DFT results

| Crystal | Space group | Functional | States at the Fermi level [per eV per atom] |
|---|---|---|---|
| Fe2AuAl | #99 | DFT (r2SCAN) | 0.34 |
| CuMg14VO16 | #47 | r2SCAN+U | 0.051 |
| Ag14AuSn | #38 | DFT (r2SCAN) | 0.31 |
| Pr5Ga3 | #130 | DFT (r2SCAN) | 0.75 |